{"formula": "Al2NP", "sg": "Pmc2_1, no. 26", "case": "C dopant on a P site, x_C = 12.5%", "xc": "r2SCAN", "calculated largest gap near EF [eV]": 1.036, "calculated ε(lowest unoccupied) − ε(highest occupied) [eV]": 0.000}